With harmonic transition-state theory on rev-vdW-DF2, we obtain for the surface reaction CHC_ads → C2_ads + H_ads on Mo(110) with 14.3 × 10¹⁴ cm⁻² of preadsorbed O (1.12 nm² cell) (remark: this method missed its lab check on clean surfaces' barriers; the surface itself rearranges; the layer rearranges into a higher form than its reference, and a lower one may exist; the search may have missed a lower arrangement of the layer; no saddle, and the path may rise further) a log10 of the forward rate coefficient in s⁻¹ at 200 °C of -9.2, a log10 of the forward rate coefficient in s⁻¹ at 300 °C of -5.3 and a log10 of the forward rate coefficient in s⁻¹ at 400 °C of -2.6. Calculations on a single N-for-O substitution in a low-density model of amorphous InGaZnO4 at 5.24 g/cm³ (at an O site originally bonded to Zn at 2.00 Å, In at 2.04 Å, In at 2.05 Å) with r²SCAN (remark: a learned potential made the glass; not checked against measurements, and a related check on crystals missed; the RPA puts such levels lower in energy; one site in one model) yield a trap depth Ec − Et (1+/1-) of 0.52 eV. With r²SCAN-D4//ωB97X-D3(BJ), we obtain for dissociative ionization of gaseous TaCl4(OH) by electron impact to give TaCl4 + OH⁺ + 2 e⁻ (remark: not checked against measurements) a thermochemical onset at 0 K of 17.41 eV. Calculations on an O vacancy (charge +1; the missing O was bonded to 2 In and 1 Ga; nearest metals Ga at 1.9 Å, In at 2.7 Å, Ga at 3.0 Å, Ga at 3.2 Å and In at 3.2 Å) in amorphous In-Ga-O with In:Ga = 1:2 with HSE (remark: not checked against measurements; a learned potential made the glass; it may ionize in a larger cell) yield an excess energy over the mean of the next higher and next lower charge states (positive means never the ground state) of 0.40 eV. Calculations on a V_O centre in the near-interface region of the Al2O3/4H-SiC(0001) system (2.9 Å into the amorphous Al2O3 from interface 1, the Si face, (0001), of 4H-SiC against Al2O3, at a site bonded to 3 Al, Fermi level at the VBM of 4H-SiC, against O2 molecules) with HISS (remark: one site in one model; not checked against measurements) yield a formation energy of the +1 charge state of 5.29 eV and a formation energy of the 0 charge state of 6.64 eV. Calculations on the isolated neutral Rh–Ba diatomic system (lowest electronic state found, classical scattering by the repulsive part of the potential, by centre-of-mass energy) with scalar-relativistic LDA (remark: not checked against measurements) yield a transport cross-section σtr at E = 100 eV of 5.05 Å², a transport cross-section σtr at E = 300 eV of 3.44 Å², a transport cross-section σtr at E = 1000 eV of 1.99 Å² and a transport cross-section σtr at E = 3000 eV of 1.08 Å². Calculations on the aqueous equilibrium [Ti(OH)4(H2O)2] + C6H13NO4 ⇌ [Ti(C6H11NO4)(OH)2] + 4 H2O (ligand, in any protonation state: bicinate) with ωB97M-V/SMD//B3LYP-D4 with 12 explicit outer waters (remark: not checked against measurements, and ωB97M-V/SMD's mean absolute error on binding constants is 1.8 log units) yield a decadic logarithm of Keq at 25 °C of 11.9 and a ΔrG° at 25 °C of -68.1 kJ mol⁻¹. Calculations on the gas-phase ion-pair formation e⁻ + MoCl3(NCMe)2 → MoCl2(NCMe)2⁺ + Cl⁻ + e⁻ (NCMe: acetonitrile) with ωB97M-V//ωB97X-D3(BJ) (remark: not checked against measurements) yield a thermochemical onset at 0 K of 6.03 eV.